crystal, symmetry, case, method, remark, result
H_i in a-Ga2O3, -, 180-atom model no. 8, HSE06 + transition-state theory with r2SCAN prefactors, "a learned potential made the glass; the activation energy is too high, to judge by measurements", "base-10 logarithm of the defect diffusivity in cm²/s at 100 °C, Fermi energy at the conduction band edge, with trapping at charge -1 -19.1; base-10 logarithm of the defect diffusivity in cm²/s at 200 °C, Fermi energy at the conduction band edge, with trapping at charge -1 -15.5; base-10 logarithm of the defect diffusivity in cm²/s at 300 °C, Fermi energy at the conduction band edge, with trapping at charge -1 -13.1; base-10 logarithm of the defect diffusivity in cm²/s at 400 °C, Fermi energy at the conduction band edge, with trapping at charge -1 -11.4"
ruthenium metal (Ru), No. 194, (0001) face, rev-vdW-DF2, not checked against measurements, surface energy γ 3.0 J/m^2
a-SiO2 with 4.1 OH/nm², -, "reaction O-H* + Si2H6 → O-SiH3* + SiH4 (first ligand exchange), surface supercell of 1.45 nm²", r2SCAN+rVV10, not checked against measurements; one patch of a glass that a learned potential made, "pre-reaction adsorption energy, negative when bound -0.51 eV; ΔE_rxn from the separated reactants to the separated products -1.08 eV; reaction energy excluding product desorption (separated reactants to adsorbed products) -1.38 eV; energy needed to release the adsorbed product into the gas phase 0.30 eV"
clean (0001) surface of cobalt, -, "TiCl4 adsorbed, supercell area of 0.84 nm²", rev-vdW-DF2//r2SCAN+rVV10, this method missed its lab check on desorption, E_ads of the molecule (negative = bound) -2.35 eV
amorphous InGaZnO4 quenched at 270 K/ps, -, "O atom (bonded to 1 In and 2 Ga; 3.91 Å from the defect) at an O vacancy holding two H (charge 0; as two H on metals; the missing O was bonded to 2 In, 1 Ga and 1 Zn; nearest metals Ga at 1.8 Å, In at 2.2 Å, In at 2.3 Å, Zn at 2.3 Å and In at 3.6 Å)", r2SCAN, not checked against measurements; a learned potential made the glass; with the core hole its sign may differ, "O 1s binding energy shift without final-state effects, relative to the O average in the defect-free film 0.74 eV; initial-state ΔBE(O 1s) vs. the same atom without the defect 0.10 eV"
one K atom on free-standing monolayer 1H-WSe2 with one W vacancy, -, at the transition state for passing through, r2SCAN+rVV10, -, "signed height from the midplane of the layer, positive above 1.80 Å; Bader effective charge of K, positive for electron loss 0.75 e; Hirshfeld magnetic moment of K 0.00 μB; net spin moment 1 μB; shortest potassium–selenium distance 2.70 Å; distortion energy of the sheet 2.45 eV"
cleavage of the MoO2Cl–Cl bond in gas-phase MoO2Cl2, -, -, PBE0-D3(BJ)//ωB97X-D3(BJ), not checked against measurements, bond dissociation energy (BDE) at 0 K 4.21 eV
zircon-type ZrSiO4, -, "vacancy on the Si sublattice, charge -1, spin 1/2, about C1 symmetry, nucleus: O with 1 O at 1.31 Å and 2 Zr at 2.20 to 2.32 Å, 1.31 Å from the atom with the most spin", r2SCAN on HSE06 geometries, the state is in doubt; in a test radical the isotropic part was over 25% off the all-electron value, isotropic hyperfine interaction with the oxygen-17 nucleus -40.5 MHz; ¹⁷O anisotropic hfi parameter (A∥ − a)/2 -49.7 MHz